DFT results

1. Ca4PAsI2(0 1 0) surface (C2/m), film 8.7 angstroms in thickness: HSE06@PBE E_vac − E_CBM 2.21 eV
2. tetragonal BaO2(0 0 1) surface, film 13.8 angstroms in thickness: HSE06@PBE E_vac − E_CBM 1.65 eV
3. Si3N4, (0001) film, about 7 Å thick, with Sb for the outermost N: HSE06@PBE E_vac − E_CBM 3.46 eV
4. InGa2As2Bi (P3m1), (11-20) surface, 6.4 Å film: PBEsol E_vac − E_CBM 4.37 eV
5. 3R-MoSe2, isolated sheet, 2-layer stack: LDA+SOC (remark: doubtful) E_vac − E_CBM 4.20 eV
6. BiSb(0 1 0) surface (P21/m), film 11.2 angstroms in thickness: PBE E_vac − E_CBM 4.32 eV
7. ordered ScSbSe0.5Te2.5(0 1 0) surface (Cm), film 4.0 angstroms in thickness: PBEsol E_vac − E_CBM 4.11 eV
8. wurtzite CuCl (P63mc), (10-10) surface, 6.6 Å film: BLYP E_vac − E_CBM 3.81 eV
9. InAl2N3 (P3m1), (11-20) surface, 8.1 Å film: LDA E_vac − E_CBM 4.30 eV
10. sinoite (Si2N2O), (0 1 0) surface plane, film 11.1 angstroms in thickness: PBE E_vac − E_CBM 3.54 eV
11. ordered Sn0.375Ge0.625S0.375Se0.625 (Pm), isolated sheet, 1 layer thick: HSE06@PBE (remark: doubtful) E_vac − E_CBM 3.71 eV
12. ordered In0.2Ga0.4Al0.4As(1 0 0) surface (I-4m2), film 6.1 angstroms in thickness: revPBE+D3(BJ) E_vac − E_CBM 4.64 eV
13. Cd2SnO4, thin (010)-oriented layer, thickness ≈ 10 Å, Zn substituted for the outermost Cd: PBEsol E_vac − E_CBM 5.74 eV
14. B3NP2(1 0 0) surface (Imm2), film 9.0 angstroms in thickness: HSE06@PBE E_vac − E_CBM 4.16 eV
15. ordered Al0.5Ga0.5As(11-20) surface (P3m1), film 12.0 angstroms in thickness: PBEsol E_vac − E_CBM 4.12 eV
16. TeS3 (Im-3m), (111) surface, 9.6 Å film: PBE E_vac − E_CBM 5.33 eV
17. InGa3Se4 (Cm), sheet, 2 layers: PBE+D3 (remark: doubtful) E_vac − E_CBM 4.28 eV
18. VCoSi(1 1 0) surface (F-43m), film 9.6 angstroms in thickness: PBE E_vac − E_CBM 4.41 eV
19. ZrSnS4 (P2/m), isolated sheet, 2-layer stack: LDA E_vac − E_CBM 6.66 eV
20. NaCrS2(11-20) surface (P-3m1), film 7.0 angstroms in thickness: HSE03 E_vac − E_CBM 3.87 eV
21. 14H-CdI2 (P3m1), isolated sheet, 1 layer thick: PBE+D3(BJ) E_vac − E_CBM 3.85 eV
22. SnBiSbTe4 (R3m), sheet, 2 layers: rev-vdW-DF2 (remark: doubtful) E_vac − E_CBM 4.59 eV
23. Cd3Hg2Te5 (I-4m2), (100) surface, 4.6 Å film: PBE+D4 E_vac − E_CBM 3.33 eV
24. KYF4(11-20) surface (R-3m), film 10.1 angstroms in thickness: LDA E_vac − E_CBM 1.40 eV
25. ordered CuAl0.5Ga0.5O2(11-20) surface (P-3m1), film 5.9 angstroms in thickness: PBE E_vac − E_CBM 3.89 eV
26. In2GaSbAs2 (P3m1), (11-20) surface, 4.4 Å film: HSEsol E_vac − E_CBM 3.59 eV
27. ordered Sn0.5Ge0.5O2(0 0 1) surface (P21/c), film 7.5 angstroms in thickness: HSE06@PBE E_vac − E_CBM 6.60 eV
28. Ge5SiP6, isolated sheet: SCAN E_vac − E_CBM 3.85 eV
29. HfSnS4(1 1 0) surface (Imma), film 7.7 angstroms in thickness: PBE E_vac − E_CBM 5.39 eV
30. galena (PbS), (0 0 1) surface plane, film 5.9 angstroms in thickness: HSE06 E_vac − E_CBM 2.47 eV; vs expt.: PbS (Fm-3m): electron affinity = 4.6 eV (300 K)
31. BaSeO3 (P21/m), (010) surface, 8.5 Å film: r2SCAN E_vac − E_CBM 2.24 eV
32. GeP, sheet: PBEsol E_vac − E_CBM 3.94 eV